{"formula": "α-cristobalite SiO2(101) with 4.9 single silanols per nm²", "case": "band of the Si-O stretch of OH bonded to Si (mixed with the bend of OH bonded to Si; motion of the slab's own bonds; the lower in wavenumber of 2 such; one mode per cell) at the reacting site before the step O-MoCl4* + N2H4 → O-MoCl3(NHNH2)* + HCl (earlier: MoCl5 binds at O-H and loses Cl as HCl), 1.6 nm² cell", "xc": "DFT-PBEsol", "average bond length for the stretching mode [angstrom]": 1.633}